Calculated properties

| crystal | functional | remark | valence band offset ΔE$_{v}$ (positive if lower in PtO$_{2}$) [eV] |
|---|---|---|---|
| PtO$_{2}$/CdI$_{2}$ bilayer | r2SCAN+rVV10 with HSE06 band edges | this method failed a lab check: barrier for holes | 1.48 |